Calculated properties

When gaseous PdCp⁻ (rearranged, anion of: (cyclopentadienyl)palladium) is calculated with ωB97M-V//ωB97X-D3(BJ), the ground-state spin multiplicity is 1. When gaseous TaF3⁻ (anion of: tantalum trifluoride) is calculated with ωB97M-V//ωB97X-D3(BJ), the ground-state spin multiplicity is 2. We ran ωB97M-V//ωB97X-D3(BJ) on gaseous RuI(CO)3⁺ (cation of: tricarbonyliodoruthenium) and found that its ground-state spin multiplicity is 1. We ran ωB97M-V//PBE0-D3(BJ) on gaseous Cu(dmae)2 (dmae: 2-dimethylaminoethoxo) and found that its ground-state spin multiplicity is 2. When gaseous P(OMe)⁻ (anion of: methoxophosphorus) is calculated with ωB97M-V//ωB97X-D3(BJ), the ground-state spin multiplicity is 2. We ran ωB97M-V//PBE0-D3(BJ) on gaseous [Ag(OEt)]2 and found that its ground-state spin multiplicity is 1. When gaseous Mo(CO)5(PH3) is calculated with ωB97M-V//PBE0-D3(BJ), the ground-state spin multiplicity is 1. We ran ωB97M-V//ωB97X-D3(BJ) on gaseous Mo(EtCp)H2 (name: (ethylcyclopentadienyl)dihydridomolybdenum) and found that its ground-state spin multiplicity is 4. When gaseous TaFCl⁺ (cation of: chlorofluorotantalum) is calculated with ωB97M-V//ωB97X-D3(BJ), the ground-state spin multiplicity is 3. We ran ωB97M-V//PBE0-D3(BJ) on gaseous CrI2 and found that its ground-state spin multiplicity is 5. When gaseous Al(OMe) (name: methoxoaluminium) is calculated with ωB97M-V//ωB97X-D3(BJ), the ground-state spin multiplicity is 1. When gaseous MoH(CO)3⁻ (anion of: tricarbonylhydridomolybdenum) is calculated with ωB97M-V//ωB97X-D3(BJ), the ground-state spin multiplicity is 1. When gaseous TaCl(NH2)⁻ (anion of: amidochlorotantalum) is calculated with ωB97M-V//ωB97X-D3(BJ) (remark: a ground state's spin is unsure), the ground-state spin multiplicity is 3. When gaseous In(acac) (acac: acetylacetonato) is calculated with ωB97M-V//PBE0-D3(BJ), the ground-state spin multiplicity is 1. When gaseous MoCl4I⁺ (cation of: tetrachloroiodomolybdenum) is calculated with ωB97M-V//ωB97X-D3(BJ) (remark: a ground state's spin is unsure), the ground-state spin multiplicity is 1. We ran ωB97M-V//ωB97X-D3(BJ) on gaseous PdO(OH)⁻ (anion of: hydroxooxopalladium) and found that its ground-state spin multiplicity is 3. When gaseous MoH2 (name: molybdenum dihydride) is calculated with ωB97M-V//ωB97X-D3(BJ), the ground-state spin multiplicity is 5. We ran ωB97M-V//ωB97X-D3(BJ) on gaseous F2 (name: fluorine) and found that its ground-state spin multiplicity is 1. When gaseous Ag(hfac) (hfac: hexafluoroacetylacetonato) is calculated with ωB97M-V//PBE0-D3(BJ), the ground-state spin multiplicity is 1. When gaseous Ni(allyl)⁻ (anion of: (allyl)nickel) is calculated with ωB97M-V//ωB97X-D3(BJ), the ground-state spin multiplicity is 3. When gaseous Ru(C2H4)(CO)2⁺ (cation of: dicarbonyl(ethylene)ruthenium) is calculated with ωB97M-V//ωB97X-D3(BJ), the ground-state spin multiplicity is 2. We ran ωB97M-V//ωB97X-D3(BJ) on gaseous Ir(NH2) (name: amidoiridium) and found that its ground-state spin multiplicity is 3. When gaseous CuO is calculated with ωB97M-V//PBE0-D3(BJ), the ground-state spin multiplicity is 2. We ran ωB97M-V//ωB97X-D3(BJ) on gaseous CrI3⁺ (rearranged, cation of: chromium triiodide) and found that its ground-state spin multiplicity is 5. We ran ωB97M-V//ωB97X-D3(BJ) on gaseous NbI3⁻ (anion of: niobium triiodide) and found that its ground-state spin multiplicity is 4. We ran ωB97M-V//ωB97X-D3(BJ) on gaseous ZrMeCl2⁻ (anion of: dichloro(methyl)zirconium) (remark: a ground state's spin is unsure) and found that its ground-state spin multiplicity is 1. When gaseous RuEt(CO)⁺ (rearranged, cation of: carbonyl(ethyl)ruthenium) is calculated with ωB97M-V//ωB97X-D3(BJ) (remark: a ground state's spin is unsure), the ground-state spin multiplicity is 1. When gaseous SeF is calculated with ωB97M-V//PBE0-D3(BJ), the ground-state spin multiplicity is 2. We ran ωB97M-V//ωB97X-D3(BJ) on gaseous RhH(CO)3 (name: tricarbonylhydridorhodium) and found that its ground-state spin multiplicity is 1. When gaseous SiCl2(CH2CH2CH3) is calculated with ωB97M-V//ωB97X-D3(BJ), the ground-state spin multiplicity is 2. We ran ωB97M-V//ωB97X-D3(BJ) on gaseous Mo(EtCp)H2⁺ (rearranged, cation of: (ethylcyclopentadienyl)dihydridomolybdenum) and found that its ground-state spin multiplicity is 3. When gaseous Ta((CH3)3CN)(CH3NCH2)(N(CH3)2)2 is calculated with ωB97M-V//ωB97X-D3(BJ), the ground-state spin multiplicity is 2.